Calculated properties

At the r2SCAN meta-GGA level, the (100) facet of HgPb$_{2}$S$_{3}$ (space group C2/m) (12.0 Å slab) shows an electron affinity of 3.4 eV.
At the DFT (PBEsol) level, W substituting for Cd in stannite Cu2CdSiTe4 (space group I-42m) (1 in 4) shows a substitution energy E$_{sub}$ of 3.9 eV.
At the DFT-LDA level, the (010) facet of ordered Mg$_{0.5}$Cd$_{0.25}$Zn$_{0.25}$S (space group Cm) (9.9 Å slab) shows a theoretical lowest direct band-gap energy E$_{dir}$ of 2.417 eV.
According to HSE06 hybrid DFT, a Cd$_\text{Cu}$ center in Cu$_{2}$AgCl$_{4}$ (space group P$\bar{4}$2m) (1 out of 8) (remark: doubtful) has a net spin magnetisation per cell of 3 Bohr magnetons.